Simulation summary

zirconium titanate (ZrTiO4) (space group I41/a, tetragonal)
functional: PET-OMAD-S (machine-learned potential)
volume: 10.6 Å³ per atom